DFT results

Formula, Space group, System, Theory, Remark, Result
Mg₉Si₅, "P6₃/m, no. 176", "substitutional Ag impurity at the Mg site (4-fold site), 1 in 18", PBEsol, -, "near-Fermi-level density of states (DOS, window half-width ≈ 0.4 eV) 0.216 states/eV per atom"
Ta₂NbW₃C₆, "Cm, no. 8", "neutral vacant Ta site (site 2 of 2), 24-atom cell", GAM, -, "near-Fermi-level density of states (DOS, window half-width ≈ 0.4 eV) 0.470 states/eV per atom"
Zr₂ZnAl, "I4/mmm, no. 139", "substitutional Pb impurity at the Al site, 1 in 8", PBEsol, -, "near-Fermi-level density of states (DOS, window half-width ≈ 0.4 eV) 0.730 states/eV per atom"
Hf₃Zr₂TiN₆, "P3̄m1, no. 164", "substitutional S impurity at the N site (site 2 of 3), 1 in 24", MS1, -, "near-Fermi-level density of states (DOS, window half-width ≈ 0.4 eV) 0.310 states/eV per atom"
MnRuNiGa, "F4̄3m, no. 216", -, PBEsol, -, "near-Fermi-level density of states (DOS, window half-width ≈ 0.4 eV) 0.698 states/eV per atom; spin polarization near the Fermi level 53.25 %; highest spin magnetic moment among all atomic sites 3.137 μ_B"
Mg6CuGa2, P-62m, "neutral Mg vacancy (12-fold site), 27-atom cell", mBEEF, -, "near-Fermi-level density of states (DOS, window half-width ≈ 0.4 eV) 0.368 states/eV per atom"
BaPdNiGa, R3m, -, LDA, -, "near-Fermi-level density of states (DOS, window half-width ≈ 0.4 eV) 0.562 states/eV per atom"
4Hb-TaS₂, -, "substitutional Gd impurity at the Ta site (site 2 of 2), 6.25% Gd", mTASK, "doubtful: the cells may be in different spin or electronic states, so their differences needn't come from the stated change", "near-Fermi-level density of states (DOS, window half-width ≈ 0.4 eV) 0.328 states/eV per atom; spin polarization near the Fermi level 22.17 %; net spin magnetisation per cell 3.357 μ_B"
HgP₂, "P3̄m1, no. 164", "neutral P on the Hg site, 27-atom cell", TASK, -, "near-Fermi-level density of states (DOS, window half-width ≈ 0.4 eV) 0.124 states/eV per atom"
TaMn2Ga, P4/mmm, -, r²SCAN, "doubtful: the run may have ended in a false, metastable or unconverged electronic or spin state", "near-Fermi-level density of states (DOS, window half-width ≈ 0.4 eV) 0.614 states/eV per atom; spin polarization near the Fermi level -11.65 %; highest spin magnetic moment among all atomic sites 2.110 μ_B"
Cu₂Sn₃Pb, "Pn3̄m, no. 224", -, r²SCAN, doubtful, "near-Fermi-level density of states (DOS, window half-width ≈ 0.4 eV) 0.511 states/eV per atom; mixing energy relative to CuSn₂ and CuPb₂ in the Fm3̄m structure 14.34 meV per atom"
SrRh4P3, P4/mmm, -, PBEsol, -, "near-Fermi-level density of states (DOS, window half-width ≈ 0.4 eV) 0.375 states/eV per atom"